First-principles data

Compound; Symmetry; System; Method; Remark; Result; expt.
PtB; P-3m1; (10-10) surface, 13.3 Å film; r2SCAN+SOC; -; WF 5.5 eV; -
Sc-Ir-Ni compound Sc3Ir2Ni; P-3m1; palladium at the iridium position (site 2 of 3), 1 out of 12; HSE12; -; density of states within about 0.4 eV of the Fermi energy 0.376 states/eV per atom; -
4Ha-NbSe2; -; silver at the niobium position (site 3 of 3), 1 out of 12; HSE06+D3(BJ); -; density of states within about 0.4 eV of the Fermi energy 0.567 states/eV per atom; -
Au-In compound Au5In; P4/mmm; zinc at the gold position (next to 9 Au and 1 In), 1 out of 20; GGA-PBEsol; -; density of states within about 0.4 eV of the Fermi energy 0.332 states/eV per atom; -
Ti5Ge2Si; Fmmm; neutral germanium on the titanium site (14-fold site), 32-atom cell, chemical potentials of the pure elements; GGA-PBEsol; -; E_f 1.9 eV; -
K2MgCoH6 (potassium magnesium cobalt hydride); P-3m1; (11-20) face, 8.6 Å thin film; r²SCAN; -; WF 2.5 eV; -
L12 VPd3; -; lanthanum at the vanadium position, 1 out of 8; r²SCAN; -; "lattice parameter a 3.920 Å; average distance from the impurity site to the 12 nearest atoms 2.884 Å"; -
Fe-Co-Ni-Pt compound FeCoNi3Pt3; C2/m; -; GAM; -; calculated E_gap 0.0 eV; -
ZnVO3 (zinc vanadium oxide); Cmcm; (010) face, 5.1 Å thin film; PBEsol+U+SOC; -; conduction band minimum below the vacuum level 4.5 eV; -
In2GaAl3N6 (indium gallium aluminum nitride); Pm; neutral indium vacancy (site 2 of 2), supercell size: 24 atoms; BEEF-vdW; -; "calculated largest Eg near the Fermi energy 0.644 eV; calculated energy gap between occupied and unoccupied states 0.073 eV"; -
CuSbS2; C2/c; -; LDA; doubtful: it includes the strain energy of another functional's geometry; ΔEf -0.2 eV per atom; CuSbS2 (Pnma): formation enthalpy = -119 kJ/mol, or -0.308 eV/atom (298 K, EMF)
Si2CGe; C2/m; (010) face, 8.8 Å thin film; r²SCAN; -; WF 4.6 eV; -